{"formula": "Ba4AgCuO6", "sg": "Cmcm, no. 63", "xc": "r²SCAN", "phonon free energy Fph(50 K) [meV atom⁻¹]": 43, "phonon free energy Fph(100 K) [meV atom⁻¹]": 40, "phonon free energy Fph(200 K) [meV atom⁻¹]": 23, "phonon free energy Fph(298 K) [meV atom⁻¹]": -3, "phonon free energy Fph(600 K) [meV atom⁻¹]": -122, "phonon free energy Fph(1000 K) [meV atom⁻¹]": -339}
{"formula": "SrLa2HfO6", "sg": "R3, no. 146", "xc": "r²SCAN", "phonon free energy Fph(50 K) [meV atom⁻¹]": 51, "phonon free energy Fph(100 K) [meV atom⁻¹]": 49, "phonon free energy Fph(200 K) [meV atom⁻¹]": 36, "phonon free energy Fph(298 K) [meV atom⁻¹]": 15, "phonon free energy Fph(600 K) [meV atom⁻¹]": -90, "phonon free energy Fph(1000 K) [meV atom⁻¹]": -285}
{"formula": "NaGdSe2", "sg": "R-3m", "xc": "r2SCAN+rVV10", "phonon free energy Fph(50 K) [meV atom⁻¹]": 23, "phonon free energy Fph(100 K) [meV atom⁻¹]": 19, "phonon free energy Fph(200 K) [meV atom⁻¹]": -5, "phonon free energy Fph(298 K) [meV atom⁻¹]": -39, "phonon free energy Fph(600 K) [meV atom⁻¹]": -190, "phonon free energy Fph(1000 K) [meV atom⁻¹]": -449}
{"formula": "cubic yttrium oxide fluoride", "sg": "F-43m, no. 216", "xc": "r²SCAN", "phonon free energy Fph(50 K) [meV atom⁻¹]": 57, "phonon free energy Fph(100 K) [meV atom⁻¹]": 55, "phonon free energy Fph(200 K) [meV atom⁻¹]": 47, "phonon free energy Fph(298 K) [meV atom⁻¹]": 30, "phonon free energy Fph(600 K) [meV atom⁻¹]": -61, "phonon free energy Fph(1000 K) [meV atom⁻¹]": -238}